First-principles data

We ran r2SCAN on orthorhombic La$_{2}$NiSi$_{3}$ in Pmm2 and found that its electrons' mean free path at 300 K is 5.751 nm.
When rutile-type RuO$_{2}$ (+0.5% axial strain in the [100] direction) is calculated with r2SCAN, the electrons' mean free path at 300 K is 5.442 nm.
When hexagonal close-packed Sn is calculated with PBEsol, the electrons' mean free path at 300 K is 5.526 nm.
When cubic TiCuZnAl in F$\bar{4}$3m is calculated with r2SCAN, the electrons' mean free path at 300 K is 7.181 nm.